- CH₃C(O)₂CHC(CH)O on Ru(10-11): rev-vdW-DF2 net Bader charge on the adsorbate -1.82 e, work function change on adsorption (one adsorbate per 0.93 nm²) -0.61 eV, highest harmonic wavenumber of the adsorbate 3039 cm-1
- Mo((CH3)3CN)2(CH3NCH2)(N(CH3)2) adsorbed on Mo(110) precovered with 14.3 Si per nm², 1.75 nm² cell: rev-vdW-DF2 (remark: the surface itself rearranges; an adsorbed state may be short-lived) net Bader charge on the adsorbate -2.25 e, work function change on adsorption -1.23 eV, highest harmonic wavenumber of the adsorbate 3100 cm-1
- CH₂* on CH₃-precovered Rh(111), 7.9 CH₃ nm⁻², 1.01 nm² cell: rev-vdW-DF2 (remark: the layer rearranges into a higher form than its reference, and a lower one may exist; the search may have missed a lower arrangement of the layer) net Bader charge on the adsorbate -0.27 e, work function change on adsorption 0.10 eV, highest harmonic wavenumber of the adsorbate 2906 cm-1
- IrF₂ on Ir(211): rev-vdW-DF2 (remark: some starts fell apart, so it may be short-lived) net Bader charge on the adsorbate -0.52 e, work function change on adsorption (one adsorbate per 1.09 nm²) 0.60 eV, highest harmonic wavenumber of the adsorbate 582 cm-1
- HNMe2 adsorbed on α-quartz SiO2(0001) with 9.7 geminal silanols per nm², coverage 0.70 per nm², intact: r2SCAN+rVV10 net Bader charge on the adsorbate 0.23 e, vacuum level shift on adsorption -0.94 eV